First-principles data

At the GGA-PBEsol level, an adsorbed Ti atom on the Si termination of C54 TiSi2(111) (ideal cut, with a the shortest axis and c the longest) (remark: not checked against measurements; uses lower magnetic states in which it wasn't relaxed; another, rearranged cut of this plane is lower) shows an effective energy of formation at 300 °C with respect to the bulk stoichiometric crystal of 1.34 eV.

According to RPBE, the Al adatom on Al-terminated A15 Mo3Al(110) (unreconstructed surface, lowest-energy termination) (remark: not checked against measurements; uses lower magnetic states in which it wasn't relaxed; this ideal face wouldn't be stable in equilibrium) has an effective energy of formation at 300 °C with respect to the bulk stoichiometric crystal of 0.05 eV.